Calculated properties

Si–O bond-breaking reaction of H3PO4 with the aluminum silicate cluster Si(OH)3-OAl(OH)2(H2O) in water, associative pathway, 3 additional explicit waters, etchant concentration 1 mol/L by ωB97M-V/SMD//B3LYP-D4 (remark: this method missed its lab check; includes the metal's uptake of water; the metal may hold too few waters; forms with a further bridge, which can be much lower, were left out) → electronic energy of the reactant complex relative to the separated reactants -111.3 kJ/mol, electronic energy of the first transition state relative to the separated reactants (Si-O forms and H transfer) -67.1 kJ/mol, electronic energy of the intermediate relative to the separated reactants (adduct) -80.9 kJ/mol, electronic energy of the second transition state relative to the separated reactants (Si-O breaks) -48.9 kJ/mol
Rh(CH2CHCH2)2Cl···Ti(CH2CHCH2)Cl3 product complex formed by gas-phase ligand exchange between Rh(CH2CHCH2)3 and TiCl4, singlet spin state by ωB97X-D3(BJ) → Rh-C distance (bond that the reaction breaks) 4.45 Å, Rh-C Mayer bond order (bond that the reaction breaks) 0.00, Ti-Cl distance (bond that the reaction breaks) 2.45 Å, Ti-Cl Mayer bond order (bond that the reaction breaks) 0.62, Rh-Cl distance (bond that the reaction forms) 2.46 Å, Rh-Cl Mayer bond order (bond that the reaction forms) 0.44
gaseous As(NEtMe)2(OH), name: bis(ethylmethylamino)(hydroxy)arsine by binary-encounter-Bethe (BEB) theory on G0W0 levels//ωB97X-D3(BJ) (remark: not checked against measurements) → total electron-impact ionization cross section at 70 eV 28.7 Å², total electron-impact ionization cross section at 100 eV 27.9 Å², total electron-impact ionization cross section at 200 eV 22.1 Å², total electron-impact ionization cross section at 500 eV 12.9 Å², total electron-impact ionization cross section at 1000 eV 7.83 Å²
β-Ga2O3 (C2/m) with Ta on 8.33% of the Ga sites (3.2×10²¹ cm⁻³), periodic array of neutral dopants, site beside 6 O, at the undoped r2SCAN lattice, site symmetry m, no spin-orbit coupling by TASK on r2SCAN geometries (remark: not checked against measurements; dopant states pin the Fermi level, so the carrier count is an estimate) → shift of the valence band edge on doping (aligned at the host's cores) -0.128 eV, spectral weight kept by the valence band edge 96 %, share of the valence band edge on Ta 0.2 %, spin splitting of the valence band edge (minority minus majority) 0.002 eV, shift of the conduction band edge on doping (aligned at the host's cores) 0.010 eV, spectral weight kept by the conduction band edge 60 %